ZnTe–AlAs0.1875Sb0.8125 heterointerface, (110) orientation, at the in-plane lattice constant of GaSb | HSE06+SOC | VBM of ZnTe relative to AlAs0.1875Sb0.8125: -0.334 eV | calculated bandgap of ZnTe: 1.953 eV | calculated bandgap of AlAs0.1875Sb0.8125: 1.489 eV
Ge–Al0.6875Ga0.3125P0.8125Sb0.1875 heterointerface, (110) orientation, at the in-plane lattice constant of Ge | HSE06+SOC | VBM of Ge relative to Al0.6875Ga0.3125P0.8125Sb0.1875: 1.001 eV | calculated bandgap of Ge: 0.716 eV | calculated bandgap of Al0.6875Ga0.3125P0.8125Sb0.1875: 1.668 eV
AlN (10-10)/RbErS2 (10-11) junction | r²SCAN+rVV10 | work of separation: 0.73 J m⁻² | minimum atom–atom distance between film and substrate: 2.29 Å | interface dipole barrier: 1.25 eV
LaInO3 (110)/LiNbO2 (0001) junction | r²SCAN+rVV10 | work of separation: 1.35 J m⁻² | minimum atom–atom distance between film and substrate: 1.86 Å | interface dipole barrier: 1.64 eV
CuInTe2 (001) covered by SiS2 (010) | r²SCAN+rVV10 with HSE06 band edges | VBM of SiS2 relative to CuInTe2: -1.29 eV | CBM of SiS2 relative to CuInTe2: 1.76 eV
TiAl (101)/Zr3GeO8 (101) junction | r²SCAN+rVV10 (remark: this method failed a lab check: work of separation) | work of separation: 2.07 J m⁻²
vertical PtSTe/HfSeS heterostructure of monolayers | r²SCAN+rVV10 | E_bind: 14.31 meV/Å^2 | interface spacing: 3.563 Å | interfacial dipole step ΔV: -0.154 eV
Pt (100)/MgO (100) junction | r²SCAN+rVV10 (remark: this method failed a lab check: work of separation) | work of separation: 1.09 J m⁻²
Ni (001) on a Pt2Si (101) substrate | r²SCAN+rVV10 (remark: this method failed its lab check) | work of separation: 3.39 J m⁻² | work of adhesion Wad (at most 2γ_metal): 3.39 J m⁻² | equilibrium wetting angle θeq: 81 °
Cu (110)/Nb2O5 (100) junction | r²SCAN+rVV10 | minimum atom–atom distance between film and substrate: 1.93 Å | interface dipole barrier: -0.33 eV
Pm-3m ZrRh3(111) on P63mc BeO(0001)A | r²SCAN+rVV10 | minimum atom–atom distance between film and substrate: 2.28 Å | interface dipole barrier: 1.34 eV
As_Si at the MoSi2(110)/Si(111) interface, 1.95×10¹⁴ cm⁻² | r²SCAN (remark: the contact is strongly strained; an idealized interface; this method failed its lab check) | segregation energy from bulk Si: -0.57 eV | segregation energy from bulk MoSi2: -1.21 eV | partitioning energy (bulk MoSi2 minus bulk Si): 0.65 eV
TiSi2 (010) [Cmcm]/Ba3W2O9 (01-12) junction | r²SCAN+rVV10 | minimum atom–atom distance between film and substrate: 1.96 Å | interface dipole barrier: 0.94 eV
epitaxial SrTiO3/Ge (001) junction, with 0 added O atoms | r²SCAN+rVV10 (remark: an idealized interface; not checked against measurements) | high-frequency (clamped-ion) inverse interface capacitance: 9.7 m²/F | added EOT (electronic response only): 3.4 Å
Ru3Sb on amorphous ZrO2 | r²SCAN with HSE06 band edges (remark: a learned potential made the glass; doubtful) | p-type Schottky barrier: 3.444 eV
W3Cr/HfSiO4 stack | r²SCAN (remark: a learned potential made the glass; this method failed a lab check: effective work function on HfO₂) | effective work function (EWF): 4.263 eV